First-principles data

[DFT-r2SCAN] Rh12Y2As7 (space group P-3): formation energy = -0.76 eV/atom
[DFT-r2SCAN] Sn3CuRh4La2 (space group P-4m2): formation energy = -0.69 eV/atom
[DFT-r2SCAN] IrKCsF6 (space group P312): formation energy = -2.38 eV/atom
[DFT-r2SCAN] Ag7In2Ga2 (space group C2/m): formation energy = 0.02 eV/atom
[r²SCAN+rVV10] As2I4 (space group P-1): formation energy = -0.16 eV/atom
[DFT-r2SCAN] Co3Fe (space group Pm-3m): formation energy = -0.01 eV/atom
[r²SCAN+rVV10] Bi2Co (space group C2/m): formation energy = 0.21 eV/atom
[DFT-r2SCAN] Al3CuPd (space group Cmc2_1): formation energy = -0.41 eV/atom